First-principles data

When O vacancy with 2 added H atoms near the amorphous SiO2/amorphous InGaZnO4 interface (in the amorphous SiO2, 5.6 Å away from interface 1) is calculated with HISS (remark: one site in one model; a metastable level in HSE06; the passivant doesn't stay bonded at the defect; the same calculation in HSE06 missed its lab check), the (+3/+2) charge transition level above the a-InGaZnO4 VBM is 1.50 eV.